Computed values

compound, space group, functional, net moment [μB/atom]
LiCr3Cl8, R-3m, r2SCAN+U+rVV10, 0.92
Mn3F8·12H2O, P-1, r2SCAN+U+rVV10, 0.28
TlUGeO5, C2/c, r2SCAN+U, 0.00
PuFeC2, P4/nmm, DFT (r2SCAN), 0.00
V2MnAl, Immm, DFT (r2SCAN), 0.00
ZnMnN, R3m, DFT (r2SCAN), 0.00
CrZrSbO6, P4_2nm, r2SCAN+U, 0.00
Ba2IrO6, Fm-3m, DFT (r2SCAN), 0.09
Y2CrPt3Ge4, P-4m2, DFT (r2SCAN), 0.00
Ca2CoGe2, C2/m, DFT (r2SCAN), 0.00
K2NbI4Br2, C2/m, r2SCAN+rVV10, 0.00
gadolinium orthovanadate (GdVO4), P4/nbm, DFT (r2SCAN), 0.00